PW6B95-D3(BJ)//ωB97X-D3(BJ) gives the gas-phase abstraction Ir(EtCp)(CO)2 + Cl → Ir(cyclo[C(CH2CH2)CHCHCHCH])(CO)2 + HCl (remark: the same calculation in ωB97M-V missed its lab check on transition metals' reaction enthalpies) a ΔHr(T = 298 K) of -7.6 kJ/mol. r2SCAN-D4//ωB97X-D3(BJ) predicts that the reaction of RuOF4 with H2O2 to form RuO(OOH)F3 and HF in the gas phase (remark: the same calculation in ωB97M-V missed its lab check on transition metals' reaction enthalpies) has a ΔHr(T = 298 K) of -76.8 kJ/mol. r2SCAN-D4//ωB97X-D3(BJ) gives the gas-phase silylation W(CH3)6 + SiH4 → W(SiH3)(CH3)5 + CH4 (remark: not checked against measurements) a ΔHr(T = 298 K) of -58.7 kJ/mol. PW6B95-D3(BJ)//ωB97X-D3(BJ) predicts that the gas-phase reaction MoO2Br2 + Si(NH2)3 → MoOBr2 + Si(O)(NH2)3 (second reactant: a molecular model of a K centre, which is a threefold Si with an unpaired electron; surface modeled: silicon nitride) (remark: not checked against measurements; the pair has a much lower bound form, so the molecule may stay on the site instead) has a ΔHr(T = 298 K) of 70.2 kJ/mol. r2SCAN-D4//ωB97X-D3(BJ) gives the gas-phase oxidative addition NbHCp2 + N2H4 → NbH(NH2)2Cp2 (remark: the same calculation in ωB97M-V missed its lab check on transition metals' reaction enthalpies) a ΔHr(T = 298 K) of -212.0 kJ/mol. r2SCAN-D4//ωB97X-D3(BJ) gives the gas-phase abstraction Rh(EtCp)(cod) + OH → Rh(cyclo[CH2CH2CHCHCH2CHCHCH])(EtCp) + H2O (cod: 1,5-cyclooctadiene) (remark: the same calculation in ωB97M-V missed its lab check on transition metals' reaction enthalpies) a ΔHr(T = 298 K) of -127.1 kJ/mol. PBE0-D3(BJ)//ωB97X-D3(BJ) predicts that gas-phase protolytic ligand exchange between RhF6 and (CH3)2NNH2 forming Rh(CH3N(CH3)NH)F5 and HF (remark: the same calculation in ωB97M-V missed its lab check on transition metals' reaction enthalpies; a species has a lower, rearranged form) has a ΔHr(T = 298 K) of -370.7 kJ/mol. r2SCAN-D4//ωB97X-D3(BJ) gives the gas-phase abstraction reaction of AlH(CH3)2 with CF3 to give AlH(CH2)(CH3) and CHF3 a ΔHr(T = 298 K) of -26.5 kJ/mol. PW6B95-D3(BJ)//ωB97X-D3(BJ) predicts that the gas-phase oxidative addition MoHCp(CO)2 + HCl → MoH2CpCl(CO)2 (remark: the same calculation in ωB97M-V missed its lab check on transition metals' reaction enthalpies) has a ΔHr(T = 298 K) of -120.0 kJ/mol. PBE0-D3(BJ)//ωB97X-D3(BJ) gives the gas-phase reaction Si(OCH3)3(CH2CH2CH3) + Si(OH)(OSiH3)3 → Si(OH)(OCH3)2(CH2CH2CH3) + Si(OCH3)(OSiH3)3 (second reactant: a molecular model of a lone silanol; surface modeled: silica) (remark: not checked against measurements) a ΔHr(T = 298 K) of -5.3 kJ/mol. PBE0-D3(BJ)//ωB97X-D3(BJ) predicts that the reaction of Nb(OH)F4 with H2O to form Nb(OH)2F3 and HF in the gas phase (remark: the same calculation in ωB97M-V missed its lab check on transition metals' reaction enthalpies) has a ΔHr(T = 298 K) of 29.6 kJ/mol. r2SCAN-D4//ωB97X-D3(BJ) predicts that the gas-phase silylation ScCp2Cl + SiH4 → Sc(SiH3)CpCl + CpH (remark: not checked against measurements) has a ΔHr(T = 298 K) of 218.5 kJ/mol.